DFT results

With r2SCAN, we obtain for rhombohedral Sn2Au3Li3 (R3m) a net spin moment of 0.00 μ_B/atom. Calculations on P63mc CdS(11-20) on F-43m BAs(110) with r2SCAN+rVV10 yield an interfacial work of separation of 0.657 J/m2, a shortest nearest-neighbor distance across the interface of 1.87 Å and a dipole-induced potential shift at the interface of -0.355 eV. With r2SCAN+rVV10, we obtain for I4/mmm Tb2O2Te(103) on Fd-3m Si(110), fit 2 an interfacial work of separation of 1.39 J/m2, a shortest nearest-neighbor distance across the interface of 1.75 Å and a dipole-induced potential shift at the interface of -1.65 eV. With r2SCAN+rVV10, we obtain for P-43m Cu3TaTe4(110) on P63/mmc WS2(0001) an interfacial work of separation of 0.249 J/m2, a shortest nearest-neighbor distance across the interface of 2.29 Å and a dipole-induced potential shift at the interface of 0.247 eV. With r2SCAN+rVV10, we obtain for NiB(010) (Cmcm) covered by Sb2Te(0001) (P-3m1), fit 3 an interfacial work of separation of 0.993 J/m2, a shortest nearest-neighbor distance across the interface of 2.49 Å and a contact potential difference Φ(Sb2Te) − Φ(NiB) of -0.988 eV. With r2SCAN, we obtain for NaBaHg6 (P-6m2) (remark: with spin-orbit coupling) a formation energy ΔE_cp relative to the most competing phases of 47 meV atom⁻¹. Calculations on the Si(100)–Sr interface with r2SCAN with HSE06 band edges yield an n-type Schottky barrier of 0.136 eV and a p-type Schottky barrier of 0.983 eV. With r2SCAN, we obtain for orthorhombic YSr2O3 (Immm) a first-stage gravimetric Mg uptake capacity of 7.8 %. With r2SCAN, we obtain for the orthorhombic Ga2PbO4 (100) surface (Ama2) an ionization potential of 6.53 eV. Calculations on Hf3Rh2In3 (P-62m) with r2SCAN yield a B_0 of 135 GPa. Calculations on P-4m2 InGaP2(100) [zincblende (110)] on Fm-3m Na2Se(110) with r2SCAN+rVV10 with HSE06 band edges yield a hole barrier from InGaP2 into Na2Se of 1.36 eV and an electron barrier from Na2Se into InGaP2 of 0.193 eV. Calculations on Bi2OS2(001) (P4/nmm) covered by Si(100) (Fd-3m) with r2SCAN+rVV10 yield an interfacial work of separation of 1.92 J/m2, a shortest nearest-neighbor distance across the interface of 2.21 Å and a dipole-induced potential shift at the interface of 1.06 eV.